Computed values

[r2SCAN+rVV10] cesium silver palladium fluoride (CsAgPdF4) (I-4m2): magnetization M = 0.00 μB per atom
[HSEsol] sodium lithium sulfide (NaLiS) (P4/nmm): magnetization M = 0.00 μB per atom
[HSEsol] potassium lithium indium telluride (K2Li3InTe4) (P4_2/nnm): magnetization M = 0.00 μB per atom
[DFT (r2SCAN)] Lu2ReO5 (C2/m): magnetization M = 0.00 μB per atom
[HSEsol] Na2SiN2 (Ibam): magnetization M = 0.00 μB per atom
[DFT-PBE] CsLi4Cl5 (Amm2): magnetization M = 0.00 μB per atom
[r2SCAN+rVV10] Tl2Hf3Se4Br6 (R-3): magnetization M = 0.00 μB per atom
[PBE+U] Ba3MnTc2O9 (R-3m): magnetization M = 0.20 μB per atom
[hybrid DFT (HSE06)] lanthanum lutetium gold oxide (LaLuAu2O4) (C2/m): magnetization M = 0.00 μB per atom
[r2SCAN+rVV10] BiMnO(AsO4) (P-1): magnetization M = 0.00 μB per atom
[DFT-PBE] niobium nickel phosphide (Nb4NiP) (P4/mcc): magnetization M = 0.00 μB per atom
[DFT (r2SCAN)] Li2CaC (P6/mmm): magnetization M = 0.00 μB per atom